crystal; symmetry; case; functional; remark; PL FWHM (0 K, hole capture, initial charge -2) [eV]
α-quartz SiO2; P3221; Tc on Si's site, net spin 4 μB at charge -1 and 3 μB at charge -2; r²SCAN; such values missed their lab check; 0.56